DFT results

When the (101) surface of C10H12CdN4O4 (space group P-1) (ending in OH (out of C2O2N2H4) over C (out of CH), C and H, from the bulk band edges) is calculated with r²SCAN+rVV10, the VBM depth below vacuum is 6.46 eV.
In the lab, Cu2ZnSnS4 (I-4) shows an ionisation energy of 5.28 eV (single crystal, XPS). We ran r²SCAN on a (010)-oriented wurtzite-stannite CZTS surface (outermost layer 2 S, subsurface 2 Cu, from the bulk band edges) and found that its VBM depth below vacuum is 5.08 eV.
We ran HSE on a (10-11)-oriented Ba7Zr(BO3)6 surface (space group R-3, no. 148) (outermost layer Ba, subsurface 2 O, from the bulk band edges) and found that its VBM depth below vacuum is 4.94 eV.
We ran r²SCAN+rVV10 on the (010) surface of LiHSO4 (lithium hydrogen sulfate) (space group P2_1/c, no. 14) (outermost layer Li (out of LiO), subsurface O (out of LiO) and O, from the bulk band edges) and found that its VBM depth below vacuum is 7.91 eV.
We ran HSE on a (101)-oriented MgCdSi2As4 surface (space group I-4, no. 82) (outermost layer a half layer of As, subsurface Mg, from the bulk band edges) and found that its VBM depth below vacuum is 5.02 eV.
When the (100) surface of tetragonal YOF (space group P4/nmm) (ending in YOF over YOF, from the bulk band edges) is calculated with r²SCAN, the VBM depth below vacuum is 5.57 eV.
When a (110)-oriented Cu4CdZnSn2S8 surface (space group P-42m, no. 111) (outermost layer a half layer of Cu4S4, subsurface CdZnSn2S4, from the bulk band edges) is calculated with HSE, the VBM depth below vacuum is 5.76 eV.
We ran HSE on the (110) surface of lutetium aluminum garnet (LuAG) (outermost layer a half layer of Al, subsurface O, from the bulk band edges) and found that its VBM depth below vacuum is 8.24 eV.
We ran r²SCAN on a (001)-oriented SrErCuS3 surface (space group Cmcm, no. 63) (outermost layer a half layer of SrCuS, subsurface S, from the bulk band edges) (remark: 4f levels left out) and found that its VBM depth below vacuum is 4.83 eV.
We ran r²SCAN+rVV10 on a (110)-oriented Pr2USe5 surface (space group Pnma, no. 62) (outermost layer Se, subsurface Se, Se, Se and 2 Pr, from the bulk band edges) (remark: 4f levels left out) and found that its VBM depth below vacuum is 4.93 eV.
When a (100)-oriented Tl3VSe4 surface (space group I-43m, no. 217) (outermost layer 2 Se, subsurface Tl3V, from the bulk band edges) is calculated with r²SCAN+rVV10, the VBM depth below vacuum is 6.25 eV.
When a (110)-oriented PdSi3P4 surface (space group I-42m, no. 121) (outermost layer Si2P2, subsurface PdSiP2, from the bulk band edges) is calculated with r²SCAN, the VBM depth below vacuum is 5.06 eV.
We ran HSE on the (010) surface of Mg2OSe (space group Pmmn) (ending in Mg2OSe over Mg2OSe, from the bulk band edges) and found that its VBM depth below vacuum is 5.03 eV.
When a (001)-oriented Gd11Y5O24 surface (space group C2, no. 5) (outermost layer GdO2, subsurface O, 2 Y, O, GdO2, GdO3 and GdY, from the bulk band edges) is calculated with HSE, the VBM depth below vacuum is 5.82 eV.
When a (11-1)-oriented Cd2Ge2As3P surface (space group C2, no. 5) (outermost layer CdAs, subsurface Ge, from the bulk band edges) is calculated with HSE, the VBM depth below vacuum is 5.15 eV.
We ran HSE on a (20-1)-oriented Ca2CrVO7 surface (space group Cm, no. 8) (outermost layer O, subsurface 2 O, from the bulk band edges) and found that its VBM depth below vacuum is 6.88 eV.
We ran HSE on the (01-12) surface of BaNiF6 (barium hexafluoronickelate(IV)) (space group R-3m, no. 166) (outermost layer F, subsurface 2 F, from the bulk band edges) and found that its VBM depth below vacuum is 10.49 eV.
When the (101) surface of NaBC4O8 (sodium bis(oxalato)borate) (space group Cmcm, no. 63) (outermost layer 2 O, subsurface 2 O and 2 C, from the bulk band edges) is calculated with r²SCAN, the VBM depth below vacuum is 8.13 eV.
When the (201) surface of BaZrF6 (barium hexafluorozirconate) (space group Cmme, no. 67) (outermost layer 4 F, subsurface 2 F, from the bulk band edges) is calculated with r²SCAN, the VBM depth below vacuum is 9.02 eV.
We ran r²SCAN on a (010)-oriented wurtzite-stannite copper zinc germanium sulfide surface (outermost layer Cu2S2, subsurface ZnGeS2, from the bulk band edges) and found that its VBM depth below vacuum is 5.06 eV.
We ran r²SCAN on the (311) surface of rock-salt MgSe (space group Fm-3m) (ending in half a plane of Mg over Se, from the bulk band edges) and found that its VBM depth below vacuum is 5.14 eV.
When a (100)-oriented BaAl4O7 surface (space group Pnma, no. 62) (outermost layer 2 O, subsurface BaAl2O, from the bulk band edges) is calculated with r²SCAN, the VBM depth below vacuum is 8.59 eV.
When the (001) surface of Sr2SeS (space group P4/mmm) (ending in SrSe over SrS, from the bulk band edges) is calculated with r²SCAN+rVV10, the VBM depth below vacuum is 5.12 eV.
When a (21-30)-oriented Rb2PtC2 surface (space group P-3m1, no. 164) (outermost layer Rb, subsurface PtC2, from the bulk band edges) is calculated with r²SCAN, the VBM depth below vacuum is 2.65 eV.